Computed values

- orthorhombic BaTiO3: r2SCAN (remark: signs depend on the cell's orientation) second-order NLO tensor element d33 17.5 pm/V, second-order NLO tensor element d31 12.3 pm/V, second-order NLO tensor element d32 5.05 pm/V
- monoclinic NbTe2 in C2/m, at 300 K: r2SCAN+rVV10 (remark: metallic, and in good metals electrons carry most of the heat; the lattice part leaves out scattering by electrons, so may be too high) Wiedemann-Franz electronic thermal conductivity κel at 300 K in PBEsol with spin-orbit coupling 7.5 W/m·K, κL 5.1 W/m·K, isotopically pure lattice thermal conductivity 5.1 W/m·K, lattice thermal conductivity at a grain size of 100 nm 3.3 W/m·K, thermal diffusivity α (lattice only) 3.4 mm²/s, CV per unit volume 1.49 MJ/(m³ K), heat-capacity-weighted relative anharmonic linewidth (% of phonon frequency) 1.1; vs lab value: thermal conductivity 0.019 W/(cm K) (ceramic, 300 K, sintered bar)
- CoAuSe2 in R-3m, electrons as charge carriers: HSE06+SOC thermopower at 900 K for a doping level of 1e+18 cm⁻³ -97 μV/K, thermopower at 900 K for a doping level of 1e+19 cm⁻³ -227 μV/K, thermopower at 900 K for a doping level of 1e+20 cm⁻³ -314 μV/K, thermopower at 900 K for a doping level of 1e+21 cm⁻³ -155 μV/K
- LaBiO3 in R-3, holes: r2SCAN+SOC thermopower at 300 K for a doping level of 1e+18 cm⁻³ 659 μV/K, thermopower at 300 K for a doping level of 1e+19 cm⁻³ 461 μV/K, thermopower at 300 K for a doping level of 1e+20 cm⁻³ 267 μV/K, thermopower at 300 K for a doping level of 1e+21 cm⁻³ 99 μV/K
- beta-NaGaO2: r2SCAN (remark: signs depend on the cell's orientation) e15 coefficient -0.33 C/m2, e24 coefficient -0.32 C/m2, e31 coefficient -0.30 C/m2, e32 coefficient -0.57 C/m2, e33 coefficient 1.03 C/m2
- SrMgGe2O6 in C2/c: r2SCAN Sr phonon band center 144 cm⁻¹, Mg phonon band center 314 cm⁻¹, Ge phonon band center 298 cm⁻¹, O phonon band center 464 cm⁻¹
- CrB-type ThPt: PBEsol+SOC λep 0.35, proportion of the total e-ph coupling strength λ carried by the three lowest-lying branches 50 %, superconducting transition temperature 0.00 K, anisotropic Tc 0.00 K, electronic heat capacity coefficient renormalised by electron-phonon coupling 4.2 mJ/(K² mol of formula units), total DOS at the Fermi level (both spins) 0.66 per eV per atom; vs lab value: superconducting temperature 0.44 K (B_f)
- Li8PtO6 in R-3: r2SCAN root mean square atomic displacement (Li, ∥ c, 298 K) 0.107 Å, u_rms,⊥c(Li, 298 K) 0.106 Å, root mean square atomic displacement (Pt, ∥ c, 298 K) 0.054 Å, u_rms,⊥c(Pt, 298 K) 0.053 Å, root mean square atomic displacement (O, ∥ c, 298 K) 0.080 Å, u_rms,⊥c(O, 298 K) 0.077 Å